Relaxed structures from a DFT study of SiF4 adsorbed on bare Pd(111)

They can include metastable forms and reference structures, such as a clean host or a free molecule. Learned potentials proposed many of the starting structures, and made any amorphous part.

A slab (F4Pd64Si), relaxed in r2SCAN+rVV10 with the first 32 atoms held:
69
Lattice="11.0037 0 0 -5.5019 9.5295 0 0 0 24" pbc="T T F"
Pd 0 1.589 5
Pd 2.751 1.589 5
Pd 5.503 1.589 5
Pd 8.254 1.589 5
Pd -1.375 3.971 5
Pd 1.375 3.971 5
Pd 4.127 3.971 5
Pd 6.878 3.971 5
Pd -2.751 6.354 5
Pd 0 6.354 5
Pd 2.751 6.354 5
Pd 5.503 6.354 5
Pd -4.127 8.736 5
Pd -1.375 8.736 5
Pd 1.375 8.736 5
Pd 4.127 8.736 5
Pd 1.375 0.794 7.246
Pd 4.127 0.794 7.246
Pd 6.878 0.794 7.246
Pd 9.629 0.794 7.246
Pd 0 3.177 7.246
Pd 2.751 3.177 7.246
Pd 5.503 3.177 7.246
Pd 8.254 3.177 7.246
Pd -1.375 5.559 7.246
Pd 1.375 5.559 7.246
Pd 4.127 5.559 7.246
Pd 6.878 5.559 7.246
Pd -2.751 7.942 7.246
Pd 0 7.942 7.246
Pd 2.751 7.942 7.246
Pd 5.503 7.942 7.246
Pd 0.001 -0.001 9.481
Pd 2.752 0 9.48
Pd 5.503 0 9.48
Pd 8.254 -0.001 9.48
Pd -1.374 2.381 9.479
Pd 1.377 2.382 9.48
Pd 4.128 2.382 9.48
Pd 6.879 2.382 9.48
Pd -2.75 4.764 9.481
Pd 0.001 4.764 9.481
Pd 2.752 4.765 9.48
Pd 5.503 4.764 9.48
Pd -4.125 7.147 9.479
Pd -1.374 7.147 9.481
Pd 1.377 7.147 9.479
Pd 4.128 7.147 9.48
Pd 0.012 1.581 11.737
Pd 2.762 1.582 11.738
Pd 5.512 1.582 11.738
Pd 8.263 1.581 11.737
Pd -1.365 3.961 11.735
Pd 1.389 3.963 11.738
Pd 4.137 3.964 11.738
Pd 6.886 3.963 11.737
Pd -2.743 6.348 11.735
Pd 0.014 6.348 11.736
Pd 2.763 6.347 11.737
Pd 5.511 6.347 11.737
Pd -4.116 8.73 11.738
Pd -1.365 8.732 11.737
Pd 1.387 8.73 11.737
Pd 4.137 8.729 11.738
F -1.418 4.075 14.674
F -2.65 6.322 14.673
F -0.087 6.265 14.673
Si -1.385 5.555 15.177
F -1.386 5.555 16.736

A slab (F4Pd64Si), relaxed in r2SCAN+rVV10 with the first 32 atoms held:
69
Lattice="11.0037 0 0 -5.5019 9.5295 0 0 0 24" pbc="T T F"
Pd 0 1.589 5
Pd 2.751 1.589 5
Pd 5.503 1.589 5
Pd 8.254 1.589 5
Pd -1.375 3.971 5
Pd 1.375 3.971 5
Pd 4.127 3.971 5
Pd 6.878 3.971 5
Pd -2.751 6.354 5
Pd 0 6.354 5
Pd 2.751 6.354 5
Pd 5.503 6.354 5
Pd -4.127 8.736 5
Pd -1.375 8.736 5
Pd 1.375 8.736 5
Pd 4.127 8.736 5
Pd 1.375 0.794 7.246
Pd 4.127 0.794 7.246
Pd 6.878 0.794 7.246
Pd 9.629 0.794 7.246
Pd 0 3.177 7.246
Pd 2.751 3.177 7.246
Pd 5.503 3.177 7.246
Pd 8.254 3.177 7.246
Pd -1.375 5.559 7.246
Pd 1.375 5.559 7.246
Pd 4.127 5.559 7.246
Pd 6.878 5.559 7.246
Pd -2.751 7.942 7.246
Pd 0 7.942 7.246
Pd 2.751 7.942 7.246
Pd 5.503 7.942 7.246
Pd 0.001 0 9.481
Pd 2.752 0.001 9.481
Pd 5.504 0 9.481
Pd 8.254 0 9.482
Pd -1.374 2.381 9.481
Pd 1.377 2.382 9.482
Pd 4.128 2.382 9.481
Pd 6.879 2.382 9.481
Pd -2.749 4.765 9.482
Pd 0.002 4.762 9.476
Pd 2.752 4.764 9.481
Pd 5.503 4.764 9.481
Pd -4.125 7.146 9.483
Pd -1.377 7.148 9.477
Pd 1.38 7.149 9.475
Pd 4.129 7.147 9.48
Pd 0.011 1.582 11.739
Pd 2.763 1.582 11.738
Pd 5.513 1.582 11.738
Pd 8.264 1.583 11.738
Pd -1.363 3.964 11.738
Pd 1.387 3.965 11.739
Pd 4.138 3.965 11.738
Pd 6.889 3.964 11.738
Pd -2.738 6.347 11.742
Pd 0.012 6.348 11.717
Pd 2.763 6.348 11.736
Pd 5.513 6.347 11.739
Pd -4.115 8.73 11.739
Pd -1.364 8.73 11.737
Pd 1.387 8.729 11.739
Pd 4.138 8.729 11.739
F 0.229 4.851 14.733
F -1.764 6.461 14.738
F 0.627 7.384 14.725
Si -0.3 6.233 15.235
F -0.293 6.237 16.794

A slab (F4Pd64Si), relaxed in r2SCAN+rVV10 with the first 32 atoms held:
69
Lattice="11.0037 0 0 -5.5019 9.5295 0 0 0 24" pbc="T T F"
Pd 0 1.589 5
Pd 2.751 1.589 5
Pd 5.503 1.589 5
Pd 8.254 1.589 5
Pd -1.375 3.971 5
Pd 1.375 3.971 5
Pd 4.127 3.971 5
Pd 6.878 3.971 5
Pd -2.751 6.354 5
Pd 0 6.354 5
Pd 2.751 6.354 5
Pd 5.503 6.354 5
Pd -4.127 8.736 5
Pd -1.375 8.736 5
Pd 1.375 8.736 5
Pd 4.127 8.736 5
Pd 1.375 0.794 7.246
Pd 4.127 0.794 7.246
Pd 6.878 0.794 7.246
Pd 9.629 0.794 7.246
Pd 0 3.177 7.246
Pd 2.751 3.177 7.246
Pd 5.503 3.177 7.246
Pd 8.254 3.177 7.246
Pd -1.375 5.559 7.246
Pd 1.375 5.559 7.246
Pd 4.127 5.559 7.246
Pd 6.878 5.559 7.246
Pd -2.751 7.942 7.246
Pd 0 7.942 7.246
Pd 2.751 7.942 7.246
Pd 5.503 7.942 7.246
Pd 0.001 0 9.481
Pd 2.752 0 9.481
Pd 5.503 -0.001 9.481
Pd 8.254 0 9.482
Pd -1.374 2.381 9.482
Pd 1.377 2.382 9.482
Pd 4.128 2.382 9.481
Pd 6.879 2.382 9.481
Pd -2.749 4.765 9.481
Pd 0.002 4.762 9.476
Pd 2.752 4.764 9.48
Pd 5.503 4.764 9.481
Pd -4.125 7.147 9.482
Pd -1.377 7.148 9.476
Pd 1.379 7.148 9.476
Pd 4.129 7.147 9.481
Pd 0.011 1.582 11.739
Pd 2.763 1.582 11.739
Pd 5.513 1.582 11.738
Pd 8.264 1.583 11.739
Pd -1.363 3.964 11.738
Pd 1.387 3.965 11.739
Pd 4.138 3.965 11.737
Pd 6.889 3.965 11.738
Pd -2.739 6.347 11.74
Pd 0.011 6.347 11.719
Pd 2.763 6.348 11.737
Pd 5.513 6.347 11.739
Pd -4.115 8.73 11.739
Pd -1.364 8.729 11.738
Pd 1.387 8.729 11.74
Pd 4.138 8.729 11.739
F 1.386 5.323 14.743
F -1.139 5.756 14.765
F 0.498 7.727 14.759
Si 0.252 6.267 15.259
F 0.266 6.261 16.819

A slab (F4Pd64Si), relaxed in rev-vdW-DF2 with the first 32 atoms held:
69
Lattice="11.0752 0 0 -5.5376 9.5914 0 0 0 24.156" pbc="T T F"
Pd 0 1.599 5.033
Pd 2.769 1.599 5.033
Pd 5.539 1.599 5.033
Pd 8.308 1.599 5.033
Pd -1.384 3.997 5.033
Pd 1.384 3.997 5.033
Pd 4.154 3.997 5.033
Pd 6.923 3.997 5.033
Pd -2.769 6.395 5.033
Pd 0 6.395 5.033
Pd 2.769 6.395 5.033
Pd 5.539 6.395 5.033
Pd -4.154 8.793 5.033
Pd -1.384 8.793 5.033
Pd 1.384 8.793 5.033
Pd 4.154 8.793 5.033
Pd 1.384 0.799 7.293
Pd 4.154 0.799 7.293
Pd 6.923 0.799 7.293
Pd 9.692 0.799 7.293
Pd 0 3.198 7.293
Pd 2.769 3.198 7.293
Pd 5.539 3.198 7.293
Pd 8.308 3.198 7.293
Pd -1.384 5.595 7.293
Pd 1.384 5.595 7.293
Pd 4.154 5.595 7.293
Pd 6.923 5.595 7.293
Pd -2.769 7.994 7.293
Pd 0 7.994 7.293
Pd 2.769 7.994 7.293
Pd 5.539 7.994 7.293
Pd 2.766 0.002 9.541
Pd 5.534 0.002 9.54
Pd 8.303 0.001 9.539
Pd 11.072 0.002 9.541
Pd 1.381 2.4 9.54
Pd 4.15 2.4 9.54
Pd 6.919 2.4 9.54
Pd 9.688 2.4 9.54
Pd -0.003 4.798 9.54
Pd 2.765 4.798 9.54
Pd 5.534 4.798 9.539
Pd 8.303 4.798 9.54
Pd -1.388 7.196 9.54
Pd 1.381 7.196 9.54
Pd 4.15 7.196 9.54
Pd 6.919 7.196 9.541
Pd 0.003 1.597 11.809
Pd 2.771 1.597 11.809
Pd 5.538 1.597 11.808
Pd 8.308 1.596 11.805
Pd -1.381 3.996 11.806
Pd 1.387 3.995 11.809
Pd 4.154 3.995 11.809
Pd 6.922 3.996 11.806
Pd -2.767 6.394 11.809
Pd 0.002 6.394 11.809
Pd 2.771 6.393 11.809
Pd 5.539 6.394 11.809
Pd -4.151 8.791 11.81
Pd -1.383 8.791 11.809
Pd 1.386 8.791 11.809
Pd 4.155 8.791 11.809
F 8.283 1.656 14.98
F -1.496 3.885 14.989
F 7 3.894 14.983
Si 8.286 3.144 15.499
F 8.283 3.139 17.072

A slab (F4Pd64Si), relaxed in vdW-DF2 with the first 32 atoms held:
69
Lattice="11.5682 0 0 -5.7841 10.0183 0 0 0 25.2312" pbc="T T F"
Pd 0 1.671 5.256
Pd 2.892 1.671 5.256
Pd 5.785 1.671 5.256
Pd 8.677 1.671 5.256
Pd -1.446 4.175 5.256
Pd 1.445 4.175 5.256
Pd 4.339 4.175 5.256
Pd 7.231 4.175 5.256
Pd -2.892 6.68 5.256
Pd 0 6.68 5.256
Pd 2.892 6.68 5.256
Pd 5.785 6.68 5.256
Pd -4.339 9.184 5.256
Pd -1.446 9.184 5.256
Pd 1.445 9.184 5.256
Pd 4.339 9.184 5.256
Pd 1.445 0.835 7.618
Pd 4.339 0.835 7.618
Pd 7.231 0.835 7.618
Pd 10.123 0.835 7.618
Pd 0 3.34 7.618
Pd 2.892 3.34 7.618
Pd 5.785 3.34 7.618
Pd 8.677 3.34 7.618
Pd -1.446 5.844 7.618
Pd 1.445 5.844 7.618
Pd 4.339 5.844 7.618
Pd 7.231 5.844 7.618
Pd -2.892 8.349 7.618
Pd 0 8.349 7.618
Pd 2.892 8.349 7.618
Pd 5.785 8.349 7.618
Pd -0.001 0.001 9.963
Pd 2.891 0.002 9.963
Pd 5.783 0.002 9.963
Pd 8.675 0 9.961
Pd -1.447 2.506 9.961
Pd 1.445 2.506 9.963
Pd 4.337 2.506 9.962
Pd 7.229 2.506 9.961
Pd -2.893 5.011 9.962
Pd 0 5.011 9.961
Pd 2.891 5.011 9.963
Pd 5.782 5.012 9.961
Pd -4.339 7.516 9.963
Pd -1.447 7.516 9.963
Pd 1.445 7.516 9.963
Pd 4.337 7.515 9.963
Pd 0.009 1.667 12.331
Pd 2.9 1.667 12.332
Pd 5.79 1.667 12.33
Pd 8.684 1.665 12.324
Pd -1.436 4.173 12.324
Pd 1.455 4.172 12.331
Pd 4.345 4.172 12.331
Pd 7.235 4.174 12.324
Pd -2.885 6.678 12.331
Pd 0.008 6.677 12.331
Pd 2.9 6.677 12.331
Pd 5.791 6.677 12.331
Pd -4.33 9.181 12.332
Pd -1.439 9.181 12.331
Pd 1.453 9.181 12.331
Pd 4.346 9.181 12.331
F 8.657 1.836 15.581
F -1.582 4.064 15.571
F 7.392 4.101 15.578
Si 8.68 3.335 16.099
F 8.685 3.34 17.683
